Computed values

r²SCAN ΔSCF on r²SCAN+rVV10 geometries run on bare monoclinic ZrO2(-111), surface Zr atom (bonded to 6 O and H, and to C of the adsorbate; 1.5 Å below the adsorbate-free surface's top heavy atom) beside intact adsorbed Zr(NEtMe)4, coverage 0.75 per nm² (remark: its lab check passed, but had no case like this; its calibration, in a metal, may not carry over; less sure, as electrons probably drifted into a level that the hole pulls down; less sure for a transition metal in a compound) finished: Zr 3d5/2 core ionization energy (relative to the vacuum level of the surface with no adsorbate, calibrated using one experimental peak) = 186.64 eV
PBEsol ΔSCF on r²SCAN+rVV10 geometries run on β-Si3N4(0001) with 6.0 F and 6.0 NH per nm², Zr atom (bonded to 4 Cl, and to F of the surface) of intact adsorbed ZrCl4, coverage 0.67 per nm² (remark: its lab check passed, but had no case like this; its calibration, in a metal, may not carry over; less sure, as electrons probably drifted into a level that the hole pulls down; less sure for a transition metal in a compound) finished: Zr 3d5/2 core ionization energy (relative to the vacuum level of the surface with no adsorbate, calibrated using one experimental peak) = 187.79 eV
r²SCAN ΔSCF on r²SCAN+rVV10 geometries run on bare Co(0001), Zr atom (bonded to 4 Cl, and to 3 Co of the surface) of intact adsorbed ZrCl4, coverage 1.19 per nm² (remark: its lab check passed, but had no case like this; its calibration, in a metal, may not carry over; about the mean of a spin-split line; less sure for a transition metal in a compound) finished: Zr 3d5/2 core-level binding energy (CLBE, Fermi-level reference, aligned to one measured peak) = 180.21 eV
PBEsol ΔSCF on r²SCAN+rVV10 geometries run on bare a-Al2O3 surface, Zr atom (in Cl3Zr; bonded to 3 Cl, and to 2 O of the surface) of reacted ZrCl4 (split into Cl3Zr (on Al and O) and Cl (on Al)), coverage 0.90 per nm² (remark: its lab check passed, but had no case like this; one small patch, and a learned potential made the glass; its calibration, in a metal, may not carry over; other products may be lower; less sure for a transition metal in a compound) finished: Zr 3d5/2 core ionization energy (relative to the vacuum level of the surface with no adsorbate, calibrated using one experimental peak) = 188.26 eV
PBEsol ΔSCF on r²SCAN+rVV10 geometries run on a-HfO2 with F coverage of 6.7 nm⁻², Zr atom (bonded to 4 Cl, and to 2 F of the surface) of intact adsorbed ZrCl4, coverage 0.84 per nm² (remark: its lab check passed, but had no case like this; one small patch, and a learned potential made the glass; the surface is metastable, as it has a lower form; its calibration, in a metal, may not carry over; a bond of the surface opens; less sure for a transition metal in a compound) finished: Zr 3d5/2 core ionization energy (relative to the vacuum level of the surface with no adsorbate, calibrated using one experimental peak) = 188.38 eV